Computed values

Within harmonic transition-state theory on RPBE//rev-vdW-DF2, the reaction CH<sub>2</sub>OH* → CHOH* + H* on Al-terminated D023-ZrAl<sub>3</sub>(110) is found to have a log10 k<sub>fwd</sub> (s⁻¹) at 200 °C of -3.3, a log10 k<sub>fwd</sub> (s⁻¹) at 300 °C of -0.5, a log10 k<sub>fwd</sub> (s⁻¹) at 400 °C of 1.4 and a 300 °C reverse rate constant per site at unit coverages, log10(k/s⁻¹) of 4.4.